First-principles data

compound	space group	theory	remark	excess enthalpy over a mechanical mixture of P4/mmm IrCo2Al3 and P4/mmm IrCo2Ga3 [meV per atom]
Ga5AlCo4Ir2	No. 139	LDA	doubtful: it includes the strain energy of another functional's geometry	11.56